Calculated properties

Within r²SCAN + T-matrix and Boltzmann transport, a scandium substitutional on silicon (ScSi) in 4H-silicon carbide (4H polytype, quasi-cubic (k) Si site, charge -1, no free-carrier scattering, 1e20 defects/cm³, averaged over directions) (remark: this method missed its lab check on dopants that give free carriers; the defect's scattering is probably a little low) is found to have a lattice thermal conductivity at 200 K of 374 W/(m K), a lattice thermal conductivity at 400 K of 153 W/(m K) and a lattice thermal conductivity at 600 K of 101 W/(m K).